wurtzite GaN, Ca_Ga–S_N center, charge +1, spin 1/2, about Cs symmetry, nucleus: Ga with 4 N at 1.90 to 2.02 Å, 2.02 Å from the atom with the most spin | r2SCAN on HSE06 geometries (remark: the isotropic part lacks core polarization; in a test radical the isotropic part was over 25% off the all-electron value) | isotropic hf interaction constant a of ⁶⁹Ga -63.0 MHz | anisotropic part (A∥ − a_iso)/2 of the ⁶⁹Ga hyperfine interaction -2.26 MHz